Computed values

the reaction Al(CH3)3* → Al(CH3)2* + CH3* on Al/Ni-terminated NiAl(110) precovered with 1.2 dmap per nm², 1.64 nm² cell, dmap: 1-dimethylamino-2-propoxide / RPBE//rev-vdW-DF2 (remark: counts from the reactant's rearranged layer; the top may be too high, as its layer is in a higher form than the reactant's; the search may have missed a lower arrangement of the layer; it binds differently on the clean surface; the clean surface's cell may differ in width) / ETS(covered) − ETS(clean), both relative to the gas phase: 0.54 eV
reaction Cu(P(CH3)3)(Cp)* + H* → Cu(P(CH3)3)* + CpH* on Al-terminated θ-CuAl2(001) precovered with 16.4 H per nm², 1.83 nm² of surface per periodic cell / r²SCAN+rVV10//rev-vdW-DF2 (remark: the same calculation in rev-vdW-DF2 missed its lab check on clean surfaces' barriers; the barrier may be too high, as the path starts above the reactants' lowest state; the surface itself rearranges; the layer rearranges into a higher form than its reference, and a lower one may exist; may include a further rebuilding of the surface; DFT didn't follow the whole path; the clean surface's cell may differ in width; the clean surface's value is doubtful; it binds differently on the clean surface) / ETS(covered) − ETS(clean), both relative to the gas phase: 1.37 eV
Ir(hfac)(CO)2* → Ir(CF3C(O)CC(CF3)O)(CO)2* + H* step on an iridium(211) surface precovered with 4.4 aluminum atoms per nm², 1.82 nm² cell, hfac: hexafluoroacetylacetonate / r²SCAN+rVV10//rev-vdW-DF2 (remark: the same calculation in rev-vdW-DF2 missed its lab check on clean surfaces' barriers; the barrier may be too high, as the path starts above the reactants' lowest state; the clean surface's value is doubtful) / ETS(covered) − ETS(clean), both relative to the gas phase: -1.54 eV
surface reaction Mo(CH2CHCH2)4(ads) + O(ads) → Mo(CH2CHCH2)3(CH2CHCH)(ads) + OH(ads) on Mo(110) bearing 9.1 preadsorbed O per nm², 1.75 nm² of surface per periodic cell / optB88-vdW//rev-vdW-DF2 (remark: the same calculation in rev-vdW-DF2 missed its lab check on clean surfaces' barriers; it binds differently on the clean surface; the clean surface's cell may differ in width) / ETS(covered) − ETS(clean), both relative to the gas phase: 1.64 eV
the reaction Ta(CH3)3Cl2* → Ta(CH3)3Cl* + Cl* on Al-terminated Al3Ta(110) precovered with 7.2 Cl per nm², 1.4 nm² cell / RPBE//rev-vdW-DF2 (remark: the layer has a lower arrangement that the search missed; the barrier may be far too high, as the path may not begin at the reactant's lowest pose; the surface itself rearranges; counts from the reactant's rearranged layer; may include a further rebuilding of the surface; only an estimate, as no saddle converged; it binds differently on the clean surface) / ETS(covered) − ETS(clean), both relative to the gas phase: 0.87 eV
MoOBr2* → MoOBr* + Br* on O-precovered, Si-terminated Mo3Si(110) (11.8 O/nm²), 1.35 nm² of surface per periodic cell / RPBE//rev-vdW-DF2 (remark: the layer has a lower arrangement that the search missed; the saddle has no imaginary mode on a rigid slab; the surface itself rearranges; the layer rearranges into a higher form than its reference, and a lower one may exist) / ETS(covered) − ETS(clean), both relative to the gas phase: 1.91 eV
the reaction SiH2Cl2* → SiH2Cl* + Cl* on Ni/Si-terminated NiSi(111) precovered with 1.9 (Cp) per nm², 1.54 nm² cell / RPBE//rev-vdW-DF2 (remark: getting through the layer probably has a higher barrier; only an estimate, as no saddle converged; the clean surface's cell may differ in width; the clean surface's value is doubtful; it binds differently on the clean surface) / ETS(covered) − ETS(clean), both relative to the gas phase: -0.29 eV
CH3CH2OH* → CH3CHOH* + H* on Ru(0001) precovered with 5.9 CH3/nm², 1.02 nm² of surface per periodic cell / RPBE//rev-vdW-DF2 (remark: it binds differently on the clean surface) / ETS(covered) − ETS(clean), both relative to the gas phase: 0.67 eV
reaction Mo(N(CH3)2)4* → Mo(CH3NCH2)(N(CH3)2)3* + H* on Si-terminated tetragonal MoSi2(112) precovered with 6.1 Cl per nm², 1.65 nm² of surface per periodic cell / r²SCAN+rVV10//rev-vdW-DF2 (remark: the same calculation in rev-vdW-DF2 missed its lab check on clean surfaces' barriers; the surface itself rearranges; the layer rearranges into a higher form than its reference, and a lower one may exist; the search may have missed a lower arrangement of the layer; may include a further rebuilding of the surface; it binds differently on the clean surface) / ETS(covered) − ETS(clean), both relative to the gas phase: 1.33 eV
adsorbed NH3 → adsorbed NH2 + adsorbed H on Rh(111) bearing 2.5 Me-amd ligands per nm², 1.57 nm² cell, Me-amd: N,N'-dimethylacetamidinate / RPBE//rev-vdW-DF2 (remark: the clean surface's cell may differ in width) / ETS(covered) − ETS(clean), both relative to the gas phase: 0.26 eV
reaction Ru(chd)(CO)3* → Ru(CO)3* + chd* on Al-terminated RuAl(100) precovered with 6.2 CH3 per nm², 1.61 nm² cell, chd: 1,3-cyclohexadiene / r²SCAN+rVV10//rev-vdW-DF2 (remark: the same calculation in rev-vdW-DF2 missed its lab check on clean surfaces' barriers; the clean surface's value is doubtful; DFT didn't follow the whole path; it binds differently on the clean surface) / ETS(covered) − ETS(clean), both relative to the gas phase: 0.61 eV
cleavage of SiH2Cl2* into SiHCl2* + H* on a TaSi2(10-12) slab terminated by Si and pre-covered by 7.9 CH3O per nm², 1.53 nm² of surface per periodic cell / r²SCAN+rVV10//rev-vdW-DF2 (remark: the same calculation in rev-vdW-DF2 missed its lab check on clean surfaces' barriers; the layer has a lower arrangement that the search missed; the surface itself rearranges; counts from the reactant's rearranged layer; the top may be too high, as its layer is in a higher form than the reactant's; the search may have missed a lower arrangement of the layer; may include a further rebuilding of the surface; the barrier may be too low, as DFT didn't follow the whole path; it binds differently on the clean surface) / ETS(covered) − ETS(clean), both relative to the gas phase: 1.20 eV
the reaction Si2H6* → SiH3SiH2* + H* on Si-terminated NbSi2(10-12) precovered with 7.8 CH3 per nm², 1.53 nm² cell / rev-vdW-DF2 (remark: this method missed its lab check on clean surfaces' barriers; the surface itself rearranges; the layer rearranges into a higher form than its reference, and a lower one may exist; may include a further rebuilding of the surface; only an estimate, as no saddle converged; it binds differently on the clean surface) / ETS(covered) − ETS(clean), both relative to the gas phase: 0.88 eV
reaction SiCl4* → SiCl3* + Cl* on Co/Si-terminated CoSi(100) precovered with 6.8 Cl per nm², 1.17 nm² of surface per periodic cell / rev-vdW-DF2 (remark: this method missed its lab check on clean surfaces' barriers; the surface itself rearranges; the layer rearranges into a higher form than its reference, and a lower one may exist; DFT didn't follow the whole path; it binds differently on the clean surface) / ETS(covered) − ETS(clean), both relative to the gas phase: 1.54 eV
reaction Ni(CH2CHCH2)(Cp)* → Ni(CH2CCH2)(Cp)* + H* on Ni-terminated δ-Ni2Si(100) (axes b < a < c) precovered with 13.4 Si per nm², 1.05 nm² of surface per periodic cell / RPBE//rev-vdW-DF2 (remark: the surface itself rearranges; it binds differently on the clean surface) / ETS(covered) − ETS(clean), both relative to the gas phase: 1.06 eV
SiHCl3* → SiCl3* + H* on tetragonal WSi2(112), Si-terminated, 4.8 CH3 nm⁻² precoverage, 1.24 nm² of surface per periodic cell / optB88-vdW//rev-vdW-DF2 (remark: the same calculation in rev-vdW-DF2 missed its lab check on clean surfaces' barriers; the layer rearranges into a higher form than its reference, and a lower one may exist; it binds differently on the clean surface) / ETS(covered) − ETS(clean), both relative to the gas phase: 1.13 eV
reaction CoCp(CO)2* → CoCp(CO)* + CO* on Si-terminated CoSi2(111) precovered with 8.1 H per nm², 1.49 nm² of surface per periodic cell / r²SCAN+rVV10//rev-vdW-DF2 (remark: the same calculation in rev-vdW-DF2 missed its lab check on clean surfaces' barriers; the layer has a lower arrangement that the search missed; it binds differently on the clean surface) / ETS(covered) − ETS(clean), both relative to the gas phase: 0.01 eV
reaction Sc(Cp)* → Sc(cyclo[CCHCHCHCH])* + H* on Al/Sc-terminated Al3Sc(111) precovered with 6.9 Sc per nm², 1.16 nm² of surface per periodic cell / RPBE//rev-vdW-DF2 / ETS(covered) − ETS(clean), both relative to the gas phase: -0.90 eV
the reaction Ti(N(CH3)2)2Cl2* → Ti(CH3NCH2)(N(CH3)2)Cl2* + H* on Al-terminated Al3Ti(110) precovered with 5.0 C2H5 per nm², 1.4 nm² cell / r²SCAN+rVV10//rev-vdW-DF2 (remark: the same calculation in rev-vdW-DF2 missed its lab check on clean surfaces' barriers; the barrier may be too high, as the path starts above the reactants' lowest state; the program warned about an electronic state; the layer rearranges into a higher form than its reference, and a lower one may exist; it binds differently on the clean surface) / ETS(covered) − ETS(clean), both relative to the gas phase: 2.19 eV
HCl* → Cl* + H* step on Si-terminated IrSi(011) (axis convention b < a < c) carrying a preadsorbed fluorine density of 12.7 per nm², 1.57 nm² of surface per periodic cell / r²SCAN+rVV10//rev-vdW-DF2 (remark: the same calculation in rev-vdW-DF2 missed its lab check on clean surfaces' barriers; the layer has a lower arrangement that the search missed; the surface itself rearranges; counts from the reactant's rearranged layer; the search may have missed a lower arrangement of the layer; may include a further rebuilding of the surface; the layer is metastable; only an estimate, as no saddle converged; the top lies below the separated reactants or products) / ETS(covered) − ETS(clean), both relative to the gas phase: -0.25 eV
the reaction Al(CH3)* → Al* + CH3* on Al/Rh-terminated RhAl(110) precovered with 15.8 Al per nm², 1.01 nm² cell / RPBE//rev-vdW-DF2 / ETS(covered) − ETS(clean), both relative to the gas phase: 0.41 eV